DFT results

Task: estimate the DFT (r2SCAN) result for AuSb [P6_3/mmc, no. 194].
Answer: root-mean-square Fermi velocity 11.97 10⁵ m/s, plasma frequency along a 7.78 eV, plasma frequency along b 7.78 eV and plasma frequency along c 8.41 eV